{"formula": "CsLiCdSe2", "sg": "I-4m2", "xc": "HSE12s", "calculated band gap [eV]": 2.79}
{"formula": "HfPd6Zn5", "sg": "Cmmm", "case": "(010) surface, 18.1 Å film", "xc": "vdW-DF3-opt1", "calculated band gap [eV]": 0.00}
{"formula": "ScBiSe3", "sg": "P21/m, #11", "xc": "HSE06", "calculated band gap [eV]": 1.58}
{"formula": "Zr2O", "sg": "Pnnm, #58", "case": "(010)-oriented surface, slab thickness = 8.5 Å", "xc": "r2SCAN", "calculated band gap [eV]": 0.00}
{"formula": "Sr4Zn", "sg": "I4/m", "case": "(101) surface, 14.9 Å film", "xc": "r2SCAN", "calculated band gap [eV]": 0.00}
{"formula": "SrPtAl2Si", "sg": "I4mm", "case": "(100) surface, 6.3 Å film", "xc": "HSE06", "calculated band gap [eV]": 0.00}
{"formula": "LuAuSi", "sg": "P-6m2", "case": "(11-20) surface, 4.3 Å film", "xc": "PBEsol", "calculated band gap [eV]": 0.00}
{"formula": "Zr2TiVN4", "sg": "R3m, #160", "case": "(11-20)-oriented surface, slab thickness = 7.7 Å", "xc": "HSE06", "calculated band gap [eV]": 0.00}
{"formula": "Pb4O2SBr2", "sg": "C2/m, #12", "case": "(010)-oriented surface, slab thickness = 8.1 Å", "xc": "r2SCAN+rVV10", "calculated band gap [eV]": 2.31}
{"formula": "Hf2ZrNi3Ga3", "sg": "Amm2", "xc": "PBEsol", "calculated band gap [eV]": 0.00}
{"formula": "Ba2CaMgGe2", "sg": "Pmc21, #26", "xc": "HSE06", "calculated band gap [eV]": 0.58}
{"formula": "CaLa4N4", "sg": "I4/m, #87", "case": "(001)-oriented surface, slab thickness = 10.5 Å", "xc": "HSE06", "calculated band gap [eV]": 0.00}
{"formula": "Lu2Te3", "sg": "Fddd, #70", "case": "(001)-oriented surface, slab thickness = 12.6 Å", "xc": "HISS+SOC", "calculated band gap [eV]": 1.78}
{"formula": "AgZnGa", "sg": "I4mm", "case": "(110) surface, 12.2 Å film", "xc": "HISS", "calculated band gap [eV]": 0.00}
{"formula": "RbCdInCl6", "sg": "P312, #149", "case": "(11-20)-oriented surface, slab thickness = 13.3 Å", "xc": "r2SCAN", "calculated band gap [eV]": 3.77}
{"formula": "Rb2SnBr5Cl", "sg": "I4mm", "xc": "HSE06", "calculated band gap [eV]": 2.70}
{"formula": "Sc3Rh2Ag", "sg": "P4/mmm, #123", "xc": "HSE06", "calculated band gap [eV]": 0.00}
{"formula": "Nb2MoZn", "sg": "P4/mmm, #123", "case": "(110)-oriented surface, slab thickness = 9.2 Å", "xc": "TASK", "calculated band gap [eV]": 0.00}
{"formula": "Ga3Al2As4Sb", "sg": "Cm, #8", "case": "(010)-oriented surface, slab thickness = 8.2 Å", "xc": "HSE12s", "calculated band gap [eV]": 1.56}
{"formula": "MgPb2SSe2", "sg": "Imm2, #44", "xc": "HISS", "calculated band gap [eV]": 1.16}
{"formula": "Ti5In", "sg": "P-62m, #189", "xc": "rev-vdW-DF2", "calculated band gap [eV]": 0.00}
{"formula": "TiPd4Ni3Ge4", "sg": "P-42m", "case": "(001) surface, 12.8 Å film", "xc": "HSE06", "calculated band gap [eV]": 0.00}
{"formula": "La2Pt3NiIn2", "sg": "P3m1, #156", "case": "(11-20)-oriented surface, slab thickness = 6.9 Å", "xc": "HISS", "calculated band gap [eV]": 0.00}
{"formula": "Li2AgVS3Se", "sg": "Cm, #8", "xc": "HSE06", "calculated band gap [eV]": 2.30}
{"formula": "GaAl3P3As", "case": "(11-20) film, about 10 Å thick (on the ordered crystal's own axes), with N for the outermost As", "xc": "HISS+SOC", "calculated band gap [eV]": 2.82}
{"formula": "Rb2GeClBr3", "sg": "Immm, #71", "case": "(100)-oriented surface, slab thickness = 5.2 Å", "xc": "HSE06", "calculated band gap [eV]": 2.76}
{"formula": "CaMg4La5", "sg": "P4/mmm, #123", "xc": "HISS", "calculated band gap [eV]": 0.00}
{"formula": "La3GaO", "sg": "P4/mmm, #123", "xc": "HSE06", "calculated band gap [eV]": 0.00}
{"formula": "Ta4Nb5W", "sg": "Amm2, #38", "xc": "HSE06", "calculated band gap [eV]": 0.00}
{"formula": "CaPtP", "sg": "P213, #198", "case": "(001)-oriented surface, slab thickness = 9.3 Å", "xc": "HSE06", "calculated band gap [eV]": 0.00}
{"formula": "Zr4GaSi", "sg": "I422", "xc": "HISS", "calculated band gap [eV]": 0.00}
{"formula": "Cd2SSe", "sg": "I41/amd, #141", "case": "(110)-oriented surface, slab thickness = 5.9 Å", "xc": "HISS", "calculated band gap [eV]": 0.00}